compound, system, theory, remark, log10 of the rate constant of molecular desorption in s⁻¹ (150 °C)
amorphous SiO2 with 4.1 OH per nm², "RuO4 adsorbed on a full inhibitor layer of 2,2,6,6-tetramethyl-3,5-heptanedione (enol) (bound by Hthd + OH* → C11H19O2* + H2O; 1.4 per nm²), 1.45 nm² cell", transition-state theory on rev-vdW-DF2//r2SCAN+rVV10, not checked against measurements; one patch of a glass that a learned potential made; the reference layer relaxed to a lower form; the slab has a lower form; with estimated vibrations, 12.7